We ran MACE-MPA-0 (machine-learned potential) on Ba2SnPbO6 (C2/m) (+1% uniaxial strain along [100]) and found that its strain energy is 0.760 meV/atom and its σ (uniaxial, tension positive) is 1.569 GPa.
When LiCu₃ (Pm3̄m, #221) (sheared by +1.2% between the [110] and [001] axes) is calculated with SevenNet-0 (machine-learned potential), the strain energy is 0.324 meV/atom and the σ_shear is 0.729 GPa.
We ran GFN1-xTB (tight binding) on Al₅P₄As (I4̄m2, #119) (uniaxial strain ε = -1.2% along [100]) and found that its strain energy is 0.961 meV/atom and its σ (uniaxial, tension positive) is -1.211 GPa.
We ran PET-OMAD-S (machine-learned potential) on K₂NaInI₄ (P2/m, #10) (uniaxial strain ε = +1.5% along [010]) and found that its strain energy is 0.321 meV/atom and its σ (uniaxial, tension positive) is 0.170 GPa.
We ran revTPSS on wurtzite AlN (P63mc) (+1% uniaxial strain along [0001]) and found that its strain energy is 1.005 meV/atom and its σ (uniaxial, tension positive) is 3.228 GPa.
When Cd₃Zn₂S₄Se (R3m, #160) (uniaxial strain ε = -0.5% along [112̄0]) is calculated with r2SCAN+D3(BJ)-ATM, the strain energy is 0.106 meV/atom and the σ (uniaxial, tension positive) is -0.293 GPa.
When Co₅Al₄Ge (P4/mmm, #123) (uniaxial strain ε = +1% along [001]) is calculated with MACE-MPA-0 (machine-learned potential), the strain energy is 0.716 meV/atom and the σ (uniaxial, tension positive) is 1.923 GPa.
When anatase TiO₂ (I4₁/amd, #141) (sheared by +3% between the [001] and [100] axes) is calculated with Buckingham (force field), the strain energy is 0.813 meV/atom and the σ_shear is 0.777 GPa.
We ran PBEsol on CaBi₂O₆ (P3̄1m, #162) (biaxially strained by -1% in the (0001) plane) and found that its strain energy is 2.094 meV/atom and its avg. in-plane stress (+ = tension) is -2.296 GPa.
When MgB2SeS3 (Cm) (+2.25% biaxial strain in the (100) plane) is calculated with LDA, the strain energy is 6.095 meV/atom and the avg. in-plane stress (+ = tension) is 2.599 GPa.
When baddeleyite-type TaNO (biaxially strained by -2% in the (001) plane) is calculated with PBEsol, the strain energy is 15.31 meV/atom and the avg. in-plane stress (+ = tension) is -11.87 GPa.
When wurtzite BN (sheared by +0.75% between the [112̄0] and [11̄00] axes) is calculated with PBEsol, the strain energy is 0.417 meV/atom and the σ_shear is 3.034 GPa.
When NaCaLaF₆ (P3, #143) (biaxially strained by -3% in the (0001) plane) is calculated with r2SCAN, the strain energy is 9.840 meV/atom and the avg. in-plane stress (+ = tension) is -4.060 GPa.
We ran rVV10 on BiSbSeTe₂ (P2/m, #10) (uniaxial strain ε = +0.75% along [010]) and found that its strain energy is 0.290 meV/atom and its σ (uniaxial, tension positive) is 0.370 GPa.
When cubic GaN (biaxially strained by +1.2% in the (110) plane) is calculated with PET-OMAD-S (machine-learned potential), the strain energy is 3.874 meV/atom and the avg. in-plane stress (+ = tension) is 4.464 GPa.
We ran MACE-MPA-0 (machine-learned potential) on CuPt-ordered InAlP₂ (R3m, #160) (uniaxial ε_[0001] = +2%, ε⊥ = 0) and found that its strain energy is 4.469 meV/atom and its σ (uniaxial, tension positive) is 3.000 GPa.
We ran r2SCAN on Sr₅MgS₆ (C2/m, #12) (uniaxial ε_[010] = +2.4%, ε⊥ = 0) and found that its strain energy is 4.392 meV/atom and its σ (uniaxial, tension positive) is 2.197 GPa.
We ran PBEsol on NaLiIn₂Te₄ (I4̄, #82) (sheared by +4.5% between the [001] and [100] axes) and found that its strain energy is 2.353 meV/atom and its σ_shear is 0.479 GPa.
We ran SevenNet-0+D3(BJ) (machine-learned potential) on Sr₃PbSe₄ (P4/mmm, #123) (biaxially strained by -0.5% in the (001) plane) and found that its strain energy is 0.519 meV/atom and its avg. in-plane stress (+ = tension) is -0.571 GPa.
We ran PET-OMat-S (machine-learned potential) on CrB-type YGe (uniaxial strain ε = -2.4% along [100]) and found that its strain energy is 4.274 meV/atom and its σ (uniaxial, tension positive) is -2.459 GPa.
When Ga₂SSe₂ (Imm2, #44) (biaxially strained by -1% in the (001) plane) is calculated with LDA, the strain energy is 1.348 meV/atom and the avg. in-plane stress (+ = tension) is -0.891 GPa.
We ran PBEsol on AlB₃N₄ (P4̄3m, #215) (uniaxial strain ε = -1% along [110]) and found that its strain energy is 1.366 meV/atom and its σ (uniaxial, tension positive) is -6.178 GPa.
We ran rSCAN on GaAl2P2As (P3m1) (+1% uniaxial strain along [11-20]) and found that its strain energy is 0.854 meV/atom and its σ (uniaxial, tension positive) is 1.302 GPa.
We ran r2SCAN on TiSi₃C₄ (P3m1, #156) (uniaxial strain ε = +0.8% along [0001]) and found that its strain energy is 0.961 meV/atom and its σ (uniaxial, tension positive) is 3.569 GPa.